Calculated properties

Sc₂Si₂O₇(110)–Au(001) interface; r2SCAN+rVV10 with HSE06 band edges; n-type Schottky barrier 2.51 eV
TaVO₅(100)/K₃As(101̄0) junction; r2SCAN+rVV10 with HSE06 band edges; valence band offset Ev(TaVO₅) − Ev(K₃As) -2.88 eV; conduction band offset Ec(TaVO₅) − Ec(K₃As) -0.112 eV